Calculated properties

At the ωB97M-V//r2SCAN+rVV10 level, the reaction O-H* + Hf(OiPr)4 → O-Hf(OiPr)3* + iPrOH (Hf(OiPr)4 = tetraisopropoxohafnium) at a full inhibitor layer of (dimethylamino)trimethylsilane (bound by SiMe3(NMe2) + H* → SiC3H9* + C2H7N; 2.8 per nm²) on amorphous SiO2 with 4.1 OH per nm² (1.45 nm² cell) (remark: not checked against measurements; one patch of a glass that a learned potential made; the slab has a lower form) shows a ΔE‡ relative to the separated reactants of 0.14 eV, a ΔE‡ (from the adsorbed state) of 1.08 eV, a shift of the transition-state energy by the inhibitor, inhibited less uninhibited surface, each at its best site of 1.40 eV, a reaction energy before product desorption, relative to the separated reactants of -0.13 eV and a reaction energy between isolated reactants and isolated products of 0.14 eV.